{"compound": "Hf-O bond breaking by OH⁻(aq) in HfO₂ modeled as a Hf(OH)₃-OHf(OH)₃ cluster", "system": "hydrolytic pathway, 1 M etchant, 2 added explicit waters", "method": "ωB97M-V/C-PCM//B3LYP-D4", "remark": "this method missed its lab check; the metal has fewer neighbors than in many solids, so may react far more easily than its film; the metal may hold too few waters; ωB97M-V's barriers on metals are below measured ones; forms with a further bridge, which can be much lower, were left out", "Gibbs energy barrier at 25 °C (largest rise from the reactants or any minimum reached first) [kJ/mol]": 78.7, "log10 of the Eyring rate per bond in s⁻¹ (25 °C, 1 mol/L of etchant)": -1.0}
{"compound": "aqueous SiH₃-NHSiH₃ + H2O reaction assisted by H₃PO₄ (Si–N cleavage, cluster model of hydrogen-rich nitride or polysilazane)", "system": "3 additional explicit H₂O, etchant at 1 mol L⁻¹, associative reaction path", "method": "LC-ωPBE-D3(BJ)/SMD//B3LYP-D4", "remark": "this method missed its lab check; ωB97M-V's Si-N barriers are far below those from measured etch rates", "Gibbs energy barrier at 25 °C (largest rise from the reactants or any minimum reached first) [kJ/mol]": 48.9, "log10 of the Eyring rate per bond in s⁻¹ (25 °C, 1 mol/L of etchant)": 4.2}
{"compound": "the aqueous cleavage of the Si-O bond of Si(OH)2F-OSiH3 (a cluster model of SiO2) by water (helped by NH4⁺)", "system": "3 further explicit waters, etchant at 1 mol/L, associative path", "method": "LC-ωPBE-D3(BJ)/SMD//B3LYP-D4", "remark": "this method missed its lab check", "Gibbs energy barrier at 25 °C (largest rise from the reactants or any minimum reached first) [kJ/mol]": 59.8, "log10 of the Eyring rate per bond in s⁻¹ (25 °C, 1 mol/L of etchant)": 2.3}
{"compound": "the aqueous cleavage of the In-O bond of In(OH)2(H2O)-OGa(OH)2(H2O) (a cluster model of an oxide of In, Ga, Zn or Sn, such as IGZO or ITO) by oxalic acid", "system": "3 further explicit waters, etchant at 1 mol/L, a path on which the metal first binds the new group", "method": "ωB97M-V/SMD//B3LYP-D4", "remark": "this method missed its lab check; the metal has fewer neighbors than in many solids, so may react far more easily than its film; the metal may hold too few waters; ωB97M-V's barriers on metals are below measured ones; forms with a further bridge, which can be much lower, were left out", "Gibbs energy barrier at 25 °C (largest rise from the reactants or any minimum reached first) [kJ/mol]": 71.8, "log10 of the Eyring rate per bond in s⁻¹ (25 °C, 1 mol/L of etchant)": 0.2}
{"compound": "the aqueous cleavage of the B-O bond of B(OH)2-OPO(OH)2 (a cluster model of borophosphosilicate glass) by water (helped by H3PO4)", "system": "3 further explicit waters, etchant at 1 mol/L, associative path", "method": "r²SCAN-D4/SMD//B3LYP-D4", "remark": "this method missed its lab check", "Gibbs energy barrier at 25 °C (largest rise from the reactants or any minimum reached first) [kJ/mol]": 28.5, "log10 of the Eyring rate per bond in s⁻¹ (25 °C, 1 mol/L of etchant)": 7.8}
{"compound": "water attack on the SiN_x model cluster Si(NH₂)₂(OH)-N(SiH₃)₂ in the aqueous phase with rupture of the Si–N bond", "system": "alternative associative route rather than the lowest found, in neat water with 3 additional explicit waters", "method": "PBE0-D3(BJ)/SMD//B3LYP-D4", "remark": "this method missed its lab check; ωB97M-V's Si-N barriers are far below those from measured etch rates", "Gibbs energy barrier at 25 °C (largest rise from the reactants or any minimum reached first) [kJ/mol]": 76.8}
{"compound": "Si-O bond breaking by OH⁻(aq) in SiO₂ modeled as a Si(OH)₂F-OSiH₃ cluster", "system": "3 additional explicit H₂O, etchant at 1 mol L⁻¹, associative reaction path", "method": "DLPNO-CCSD(T)/CBS//B3LYP-D4 plus ωB97M-V/SMD solvation", "remark": "this method missed its lab check", "Gibbs energy barrier at 25 °C (largest rise from the reactants or any minimum reached first) [kJ/mol]": 58.8, "log10 of the Eyring rate per bond in s⁻¹ (25 °C, 1 mol/L of etchant)": 2.5}
{"compound": "the aqueous cleavage of the Si-O bond of Si(OH)3-OH by HF", "system": "3 further explicit waters, etchant at 1 mol/L, an alternative to the lowest path found, associative path", "method": "LC-ωPBE-D3(BJ)/SMD//B3LYP-D4", "remark": "this method missed its lab check", "Gibbs energy barrier at 25 °C (largest rise from the reactants or any minimum reached first) [kJ/mol]": 69.1}
{"compound": "Si–Si bond scission by OH⁻ in water for the silicon model cluster SiH₂(OH)–SiH₂SiH₃", "system": "3 additional explicit H₂O, etchant at 1 mol L⁻¹, associative reaction path", "method": "ωB97M-V/C-PCM//B3LYP-D4", "remark": "this method missed its lab check", "Gibbs energy barrier at 25 °C (largest rise from the reactants or any minimum reached first) [kJ/mol]": 46.3, "log10 of the Eyring rate per bond in s⁻¹ (25 °C, 1 mol/L of etchant)": 4.7}
{"compound": "reaction in which aqueous F⁻ cleaves the Si-Br bond of SiH₃-Br", "system": "3 additional explicit H₂O, etchant at 1 mol L⁻¹, associative reaction path", "method": "DLPNO-CCSD(T)/CBS//B3LYP-D4 plus ωB97M-V/SMD solvation", "remark": "this method missed its lab check; rough, as its top isn't a saddle", "Gibbs energy barrier at 25 °C (largest rise from the reactants or any minimum reached first) [kJ/mol]": 32.3, "log10 of the Eyring rate per bond in s⁻¹ (25 °C, 1 mol/L of etchant)": 7.1}
{"compound": "Si–N bond cleavage in Si(NH₂)₃-N(CH₃)SiH₃ (a cluster model of SiCN) by HF in aqueous solution", "system": "3 additional explicit H₂O, etchant at 1 mol L⁻¹, associative reaction path", "method": "ωB97M-V/C-PCM//B3LYP-D4", "remark": "this method missed its lab check; probably overstates the barrier, as another protonated group would leave first; ωB97M-V's Si-N barriers are far below those from measured etch rates", "Gibbs energy barrier at 25 °C (largest rise from the reactants or any minimum reached first) [kJ/mol]": 49.8, "log10 of the Eyring rate per bond in s⁻¹ (25 °C, 1 mol/L of etchant)": 4.1}
{"compound": "aqueous cleavage of the Si-O bond of Si(OH)2-O in the ring Si(OH)2O(Si(OH)2O)3 (a cluster model of SiO2) by water", "system": "3 additional explicit water molecules, pure water, associative mechanism", "method": "LC-ωPBE-D3(BJ)/SMD//B3LYP-D4", "remark": "this method missed its lab check", "Gibbs energy barrier at 25 °C (largest rise from the reactants or any minimum reached first) [kJ/mol]": 80.8, "log10 of the Eyring rate per bond in s⁻¹ (25 °C, in pure water)": -1.4}
{"compound": "Ga–O bond cleavage in Ga(OH)₂(H₂O)-OGa(OH)₂(H₂O) (a cluster model of Ga₂O₃) by HCl in aqueous solution", "system": "3 extra explicit H2O, [preassociated etchant] = 1 M, via initial coordination of the entering group to the metal", "method": "ωB97M-V/C-PCM//B3LYP-D4", "remark": "this method missed its lab check; the metal has fewer neighbors than in many solids, so may react far more easily than its film; the metal may hold too few waters; ωB97M-V's barriers on metals are below measured ones; forms with a further bridge, which can be much lower, were left out", "Gibbs energy barrier at 25 °C (largest rise from the reactants or any minimum reached first) [kJ/mol]": 28.4, "log10 of the Eyring rate per bond in s⁻¹ (25 °C, 1 mol/L of preassociated etchant)": 7.8}
{"compound": "the aqueous cleavage of the Si-O bond of Si(CH3)(OH)2-OSiH3 (a cluster model of a low-k organosilicate) by OH⁻ with N(CH3)4⁺", "system": "3 further explicit waters, etchant at 1 mol/L, its parts already together, associative path", "method": "LC-ωPBE-D3(BJ)/SMD//B3LYP-D4", "remark": "this method missed its lab check", "Gibbs energy barrier at 25 °C (largest rise from the reactants or any minimum reached first) [kJ/mol]": 66.4, "log10 of the Eyring rate per bond in s⁻¹ (25 °C, 1 mol/L of preassociated etchant)": 1.2}
{"compound": "peracetic acid oxidation of the Si-H bond of Si(OH)F₂-H in water", "system": "3 addl. explicit H2O, 1 M etchant, alt. path (not lowest found), stepwise oxidation", "method": "r²SCAN-D4/SMD//B3LYP-D4", "remark": "this method missed its lab check", "Gibbs energy barrier at 25 °C (largest rise from the reactants or any minimum reached first) [kJ/mol]": 25.4}
{"compound": "oxidation of the Ge–Si bond in the SiGe cluster model GeH(GeH₃)(SiH₃)-SiH₃ by HO₂⁻ in water", "system": "3 addl. explicit H2O, 1 M etchant, alt. path (not lowest found), stepwise oxidation", "method": "LC-ωPBE-D3(BJ)/SMD//B3LYP-D4", "remark": "this method missed its lab check; ωB97M-V's barriers for Ge and SiGe are far above those from measured etch rates", "Gibbs energy barrier at 25 °C (largest rise from the reactants or any minimum reached first) [kJ/mol]": 79.7}
{"compound": "Si(OSiH₃)₃–OSiH₃ + H₃O⁺(aq) (Si–O acid hydrolysis, SiO₂ cluster model)", "system": "with 3 extra explicit water molecules and 1 M etchant, via an associative route other than the lowest route identified", "method": "r²SCAN-D4/SMD//B3LYP-D4", "remark": "this method missed its lab check; probably too high, as the hydronium must stay beside the bond", "Gibbs energy barrier at 25 °C (largest rise from the reactants or any minimum reached first) [kJ/mol]": 96.5}
{"compound": "Si-O bond breaking by OH⁻(aq) in SiO₂ modeled as a Si(OSiH₃)F₂-OSiH₃ cluster", "system": "3 additional explicit H₂O, etchant at 1 mol L⁻¹, associative reaction path", "method": "ωB97M-V/SMD//B3LYP-D4", "remark": "this method missed its lab check", "Gibbs energy barrier at 25 °C (largest rise from the reactants or any minimum reached first) [kJ/mol]": 65.6, "log10 of the Eyring rate per bond in s⁻¹ (25 °C, 1 mol/L of etchant)": 1.3}
{"compound": "the aqueous cleavage of the Si-N bond of Si(OH)3-NH2 (a cluster model of silicon nitride) by F⁻", "system": "4 further explicit waters, etchant at 1 mol/L, associative path", "method": "ωB97M-V/SMD//B3LYP-D4", "remark": "this method missed its lab check; ωB97M-V's Si-N barriers are far below those from measured etch rates", "Gibbs energy barrier at 25 °C (largest rise from the reactants or any minimum reached first) [kJ/mol]": 40.5, "log10 of the Eyring rate per bond in s⁻¹ (25 °C, 1 mol/L of etchant)": 5.7, "log10 of the second-order Eyring rate constant per bond in L mol⁻¹ s⁻¹ (25 °C, dilute limit)": 5.7}
{"compound": "Ge–O bond cleavage in Ge(OH)₃-OGeH₃ (a cluster model of GeO₂) by HCl in aqueous solution", "system": "microsolvated by 3 additional H2O, c(preassociated etchant) = 1 mol/L, associative path", "method": "ωB97M-V/C-PCM//B3LYP-D4", "remark": "this method missed its lab check", "Gibbs energy barrier at 25 °C (largest rise from the reactants or any minimum reached first) [kJ/mol]": 24.6, "log10 of the Eyring rate per bond in s⁻¹ (25 °C, 1 mol/L of preassociated etchant)": 8.5}
{"compound": "Si-Si scission by F⁻(aq) (Si model cluster: Si(SiH₃)₂(OH)-SiH₃)", "system": "2 additional explicit H₂O, etchant at 1 mol L⁻¹, associative reaction path", "method": "DLPNO-CCSD(T)/CBS//B3LYP-D4 plus ωB97M-V/SMD solvation", "remark": "this method missed its lab check", "Gibbs energy barrier at 25 °C (largest rise from the reactants or any minimum reached first) [kJ/mol]": 54.6, "log10 of the Eyring rate per bond in s⁻¹ (25 °C, 1 mol/L of etchant)": 3.2}
{"compound": "the aqueous cleavage of the Si-C bond of Si(OH)3-CH=CH2 (a cluster model of a low-k film, as made or after a plasma) by OH⁻", "system": "3 further explicit waters, etchant at 1 mol/L, associative path", "method": "DLPNO-CCSD(T)/CBS//B3LYP-D4 plus ωB97M-V/SMD solvation", "remark": "this method missed its lab check; B3LYP-D4 and ωB97M-V disagree, so the saddle may be misplaced", "Gibbs energy barrier at 25 °C (largest rise from the reactants or any minimum reached first) [kJ/mol]": 111.4, "log10 of the Eyring rate per bond in s⁻¹ (25 °C, 1 mol/L of etchant)": -6.7}
{"compound": "Y-O bond breaking by HF₂⁻(aq) in Y₂O₃ modeled as an YF₂(H₂O)-OY(OH)₂(H₂O) cluster", "system": "pathway with the entering group first bound to the metal, at 1 M etchant with 3 more explicit waters", "method": "PBE0-D3(BJ)/SMD//B3LYP-D4", "remark": "this method missed its lab check; rough, as its top isn't a saddle; the metal has fewer neighbors than in many solids, so may react far more easily than its film; the metal may hold too few waters; ωB97M-V's barriers on metals are below measured ones; forms with a further bridge, which can be much lower, were left out", "Gibbs energy barrier at 25 °C (largest rise from the reactants or any minimum reached first) [kJ/mol]": 30.9, "log10 of the Eyring rate per bond in s⁻¹ (25 °C, 1 mol/L of etchant)": 7.4}
{"compound": "the aqueous cleavage of the Al-O bond of [Al(OH)(H2O)4-OH2]²⁺ by water", "system": "3 further explicit waters, in pure water, water exchange", "method": "ωB97M-V/C-PCM//B3LYP-D4", "remark": "this method missed its lab check; continuum solvation is poor at so high a charge; ωB97M-V's barriers on metals are below measured ones", "Gibbs energy barrier at 25 °C (largest rise from the reactants or any minimum reached first) [kJ/mol]": 29.5, "log10 of the Eyring rate per bond in s⁻¹ (25 °C, in pure water)": 7.6}